DFT results

clean Cu(111), butylphosphonic acid adsorbed, 1.48 nm² surface unit cell; rev-vdW-DF2//r2SCAN+rVV10 (remark: this method missed its lab check on desorption); adsorption energy for molecular (undissociated) adsorption, negative if favourable -1.03 eV
clean Ru(0001), RuO4 adsorbed on a full inhibitor layer of CF3COOH (bound by CF3COOH → C2O2F3* + ½ H2; 6.3 per nm²), 1.57 nm² surface unit cell; rev-vdW-DF2//r2SCAN+rVV10 (remark: not checked against measurements; it binds more strongly between the inhibitors); adsorption energy for molecular (undissociated) adsorption, negative if favourable -0.19 eV
NH2/NH-terminated amorphous Si3N4 (4.3 NH2/nm², 4.3 NH/nm²), SnCl4 adsorbed, 1.16 nm² surface unit cell; optB88-vdW//r2SCAN+rVV10 (remark: not checked against measurements; one patch of a glass that a learned potential made; the slab has a lower form); adsorption energy for molecular (undissociated) adsorption, negative if favourable -1.59 eV
methylated amorphous SiO2 (a model of SiOCH), with 2.8 Si-CH3 and 1.4 OH per nm², bis(acetylacetonato)dicarbonylruthenium adsorbed on a full inhibitor layer of (dimethylamino)trimethylsilane (bound by SiMe3(NMe2) + H* → SiC3H9* + C2H7N; 0.7 per nm²), 1.45 nm² cell; HSE06-D3(BJ)//r2SCAN+rVV10 (remark: not checked against measurements; one patch of a glass that a learned potential made; the slab may have a lower form); adsorption energy for molecular (undissociated) adsorption, negative if favourable -1.09 eV
NH-terminated TiN(111) (a full NH monolayer on the sites of the next N layer), H2 adsorbed, 0.93 nm² surface unit cell; RPBE//r2SCAN+rVV10 (remark: not checked against measurements); adsorption energy for molecular (undissociated) adsorption, negative if favourable 0.03 eV
hydroxylated m-ZrO2(-111) with 4.5 × 10¹⁴ bridging OH/cm², HfCl4 adsorbed on a full inhibitor layer of trimethoxy(propyl)silane (bound by Si(nPr)(OMe)3 + H* → SiC5H13O2* + CH4O; 2.3 per nm²), 1.33 nm² surface unit cell; r2SCAN+rVV10 (remark: not checked against measurements; includes a rearrangement of the surface); adsorption energy for molecular (undissociated) adsorption, negative if favourable -0.42 eV
bare W(110), Mo(CO)6 adsorbed on a full inhibitor layer of hexafluoroacetylacetone (enol) (bound by Hhfac → C5HO2F6* + ½ H2; 2.0 per nm²), less one molecule per cell,, 1.48 nm² cell; rev-vdW-DF2//r2SCAN+rVV10 (remark: not checked against measurements); adsorption energy for molecular (undissociated) adsorption, negative if favourable -3.51 eV
amorphous Al2O3 bearing 7.2 fluorine atoms per square nanometer, RuO4 adsorbed, 1.11 nm² surface unit cell; HSE06-D3(BJ)//r2SCAN+rVV10 (remark: not checked against measurements; one patch of a glass that a learned potential made; the slab has a lower form); adsorption energy for molecular (undissociated) adsorption, negative if favourable -0.91 eV
Si(100)-(2×1):H with one H per dimer atom, pyridine adsorbed, 1.18 nm² surface unit cell; rev-vdW-DF2//r2SCAN+rVV10 (remark: not checked against measurements); adsorption energy for molecular (undissociated) adsorption, negative if favourable -0.28 eV
bare Mo(110), triethylaluminium adsorbed on a full inhibitor layer of (dimethylamino)trimethylsilane (bound by SiMe3(NMe2) → SiC5H14N* + ½ H2; 2.0 per nm²), 1.54 nm² cell; r2SCAN+rVV10 (remark: not checked against measurements; the inhibitors move aside, over an unknown barrier); adsorption energy for molecular (undissociated) adsorption, negative if favourable -1.56 eV
amorphous Ta2O5 with 4.7×10¹⁴ OH/cm², tricarbonyl(trimethylenemethane)ruthenium adsorbed on a full inhibitor layer of (dimethylamino)trimethylsilane (bound by SiMe3(NMe2) + H* → SiC3H9* + C2H7N; 3.9 per nm²), 1.27 nm² surface unit cell; optB88-vdW//r2SCAN+rVV10 (remark: not checked against measurements; one patch of a glass that a learned potential made; the slab has a lower form); adsorption energy for molecular (undissociated) adsorption, negative if favourable -0.73 eV
clean Pt(111), MoCl5 adsorbed on a full inhibitor layer of acetic acid (bound by AcOH → C2H3O2* + ½ H2; 7.2 per nm²), 1.67 nm² surface unit cell; r2SCAN+rVV10 (remark: not checked against measurements; the adsorbed precursor is ionized, so this holds only at about one per cell); adsorption energy for molecular (undissociated) adsorption, negative if favourable -1.54 eV
amorphous HfO2 with 6.7×10¹⁴ OH/cm², methoxo(methyl)bis(methylcyclopentadienyl)hafnium adsorbed on a full inhibitor layer of butanethiol (bound by BuSH + OH* → C4H9S* + H2O; 3.3 per nm²), less one molecule per cell,, 1.19 nm² surface unit cell; ωB97M-V//r2SCAN+rVV10 (remark: not checked against measurements; one patch of a glass that a learned potential made); adsorption energy for molecular (undissociated) adsorption, negative if favourable -1.08 eV